## orthorhombic TbSeO3Cl (space group Pnma)
PBEsol results
E_form: -2.0 eV/atom

## trigonal Hf9Ta2NbO3 (space group P-3m1)
SevenNet-l3i5 (machine-learned potential) results
E_form: -0.8 eV/atom

## monoclinic CdHgIn8Sb8Se2 (space group Cm)
r²SCAN results
E_form: -0.3 eV/atom

## orthorhombic ScIn2N3 (space group Immm)
PET-OMat-S (machine-learned potential) results
E_form: -0.4 eV/atom

## Ba8SnGe3P8 (space group P1)
PET-MAD-S 1.6 (machine-learned potential) results
E_form: -1.0 eV/atom

## NaFeH3 (space group P63/mmc)
HSE06 results
remark: doubtful: it includes the strain energy of another functional's geometry
E_form: 0.0 eV/atom

## orthorhombic La2Zn2Al3 (space group Cmcm)
PBEsol results
E_form: -0.4 eV/atom

## orthorhombic Rh21Ni2Pt (space group Immm)
PBEsol results
E_form: 0.0 eV/atom

## tetragonal Cd2OS (space group I-42d)
AM05 results
remark: doubtful: it includes the strain energy of another functional's geometry
E_form: -0.8 eV/atom

## tetragonal HfNbTi3C5 (space group I4mm)
HSE06 results
remark: doubtful: it includes the strain energy of another functional's geometry
E_form: -0.9 eV/atom

## rhombohedral Ba8Ir4AlGa3 (space group R3m)
PBEsol results
E_form: -0.4 eV/atom

## MgCdCu3Si (space group P63mc)
HSE06 results
remark: doubtful: it includes the strain energy of another functional's geometry
E_form: -0.1 eV/atom

## tetragonal TiNb2Cu12 (space group I4/m)
r²SCAN results
E_form: 0.1 eV/atom

## tetragonal Fe3S (space group I-4)
PBEsol results
E_form: -0.2 eV/atom

## monoclinic Cu5Co3Ni6 (space group Cm)
r²SCAN results
E_form: 0.1 eV/atom

## Mn2FeSn (space group Cmcm)
PET-OMat-S (machine-learned potential) results
E_form: 0.1 eV/atom

## orthorhombic TiCu4Al (space group Cmmm)
LAK results
remark: doubtful: it includes the strain energy of another functional's geometry
E_form: -0.2 eV/atom

## orthorhombic Ca8Pd5AuZn2 (space group Fmm2)
HSE06 results
remark: doubtful: it includes the strain energy of another functional's geometry
E_form: -0.7 eV/atom

## rhombohedral Cu2Sb3 (space group R-3c)
HSE06 results
remark: doubtful: it includes the strain energy of another functional's geometry
E_form: 0.1 eV/atom

## tetragonal RhAl8 (space group I4/mmm)
rev-vdW-DF2 results
remark: doubtful: it includes the strain energy of another functional's geometry
E_form: -0.2 eV/atom

## cubic K2SiF6 (space group Fm-3m)
r²SCAN results
E_form: -3.4 eV/atom
observed: formation enthalpy -2956 kJ/mol (298 K)

## monoclinic TiAl5 (space group C2/m)
r2SCAN-L results
remark: doubtful: it includes the strain energy of another functional's geometry
E_form: -0.2 eV/atom

## monoclinic Y4CTe2 (space group C2/m)
HSE06 results
remark: doubtful: it includes the strain energy of another functional's geometry
E_form: -1.1 eV/atom

## hexagonal MgAu2Ga (space group P6_3/mmc)
vdW-DF-cx results
remark: doubtful: it includes the strain energy of another functional's geometry
E_form: -0.4 eV/atom

## Sr7CaNi2S12 (space group R32)
PET-OMat-S (machine-learned potential) results
E_form: -1.5 eV/atom

## monoclinic Sc3NO3 (space group P2_1/m)
HSE06 results
E_form: -3.2 eV/atom

## tetragonal Re8CrFeSi6 (space group I-42m)
LDA results
remark: doubtful: it includes the strain energy of another functional's geometry
E_form: -0.2 eV/atom

## monoclinic Y3LuSi4 (space group Cm)
r2SCAN+SOC results
E_form: -0.9 eV/atom

## monoclinic Pt2Pd8Sn (space group C2/m)
HSE06 results
remark: doubtful: it includes the strain energy of another functional's geometry
E_form: -0.3 eV/atom

## tetragonal TaW6 (space group I4/mmm)
r2SCAN-L results
remark: doubtful: it includes the strain energy of another functional's geometry
E_form: -0.1 eV/atom

## orthorhombic SrAuP (space group Pmmm)
r²SCAN results
E_form: -0.9 eV/atom

## monoclinic Cs4PtO4 (space group C2/m)
LDA results
remark: doubtful: it includes the strain energy of another functional's geometry
E_form: -1.5 eV/atom